First-principles data

With r²SCAN, we obtain for AuK4ICl2 (space group P2/m) (remark: doubtful) a mh* (harmonic average over directions) of 1.522 m_e.
With r2SCAN+D3(BJ), we obtain for BiZnCsBr6 (space group P312) (remark: doubtful) a mh* (harmonic average over directions) of 5.445 m_e.
With vdW-DF2, we obtain for Al5P2As3 (space group I-4m2) a mh* (harmonic average over directions) of 0.282 m_e.
With r2SCAN-L, we obtain for Ca2AgO6I (space group R3) (remark: doubtful) a mh* (harmonic average over directions) of 4.332 m_e.